First-principles data

Ge5Si5C2 (space group P1); PBEsol; density of states within about 0.4 eV of the Fermi level: 0.183 states/eV per atom
Cr2C (dichromium carbide) (space group R-3m), P_C, 14.3% P-doped; PBEsol; density of states within about 0.4 eV of the Fermi level: 0.927 states/eV per atom
FePd9Ag2 (space group P4/mmm), V_Ag^{0}, 24-atom host supercell; r2SCAN; density of states within about 0.4 eV of the Fermi level: 0.848 states/eV per atom; spin polarisation near the Fermi level: -24.78 %; net spin moment of the cell: 11.85 μB; largest spin moment on one atom: 3.542 μB
Sn3Ge7Si2 (space group P3m1), Al_Sn (next to 1 Ge and 3 Sn), sublattice concentration 1/9; r2SCAN+SOC (remark: doubtful); density of states within about 0.4 eV of the Fermi level: 0.083 states/eV per atom
Zr5Sn4 (space group P6_3/mcm), Pb_Sn (8-fold site), 6.25% Pb-doped; LDA; density of states within about 0.4 eV of the Fermi level: 0.573 states/eV per atom
Ca3LaNi8 (space group R3m), V_Ni^{0} (site 2 of 4), 36-atom host supercell; HISS; density of states within about 0.4 eV of the Fermi level: 0.393 states/eV per atom
Li10ZnAgCu2 (space group C2); HSE12; density of states within about 0.4 eV of the Fermi level: 0.300 states/eV per atom; energy of mixing from Li5AgCu and Li5ZnCu in the Imm2 structure: -4.481 meV/atom
MgCo6P4 (space group P-6m2), As substituting for P (9-fold site), 1 in 12; r2SCAN+rVV10; density of states within about 0.4 eV of the Fermi level: 0.552 states/eV per atom